anatase TiO2 (101) (bulk I41/amd, free-standing slab, 4 cation layers), 2×1 cell, with 2 NH3 taken up on each face per 39 Å² cell by r²SCAN on r²SCAN+rVV10 geometries (remark: not checked against measurements) -> surface energy per unit area (mean of both faces, relative to the crystal and free NH3 at 0 K) -0.1 J m-2, ΔE_ads per NH3 vs. the bare slab (exothermic if negative) -0.903 eV
freestanding (010)-oriented ZrO2 thin film 6 cation layers thick, cut from the ferroelectric orthorhombic Pca2_1 phase, polar axis c, at -1.5% biaxial strain, bare by one-shot HSE06 on r²SCAN+rVV10 orbitals and geometries (remark: not checked against measurements) -> surface energy per unit area (mean of both faces, relative to the equally strained crystal) 1.8 J m-2, energy with respect to strain-free monoclinic bulk (P21/c) 571.0 meV per cation, energy of the bulk counterpart under the same strain above the strain-free bulk P21/c phase 79.4 meV per cation